Simulation summary

Calculations on CuIn3 (space group P21/m) with DFT-r2SCAN yield an abs. cross section per particle volume (small sphere in water, 400–700 nm) of 5.2 μm²/μm³ and an abs. cross section per particle volume (small sphere in water, 700–1350 nm) of 1.6 μm²/μm³.
Calculations on triclinic O₁₄Pu₃Rb₂Se₂ (space group P1̄, triclinic) with DFT-HSE06 yield a calculated E_g of 2.71 eV.